At the DFT (PBEsol) level, neutral antisite magnesium on the silver sublattice in Mg-Y-Ag compound MgY2Ag (space group Fm-3m) (32-atom cell, chemical potentials of the pure elements) shows a formation energy E_f of 0.26 eV.
According to mBEEF, a neutral interstitial hydrogen atom in La3MoO6 (lanthanum molybdenum oxide) (space group R-3) (40-atom cell, chemical potentials of the pure elements) (remark: not the ground state; doubtful: it includes the strain energy of another functional's geometry) has a formation energy E_f of 0.47 eV.
According to SevenNet-l3i5 (machine-learned potential), a neutral O vacancy (4-fold site) in SrNbO3 (space group I4/mcm) (40-atom cell, from the pure elements) has a formation energy E_f of 5.91 eV.
At the DFT (PBEsol) level, neutral antisite tellurium on the zinc sublattice (site 2 of 4) in Cd2Se3TeZn2 (space group Pm) (32-atom cell, chemical potentials of the pure elements) shows a formation energy E_f of 2.84 eV.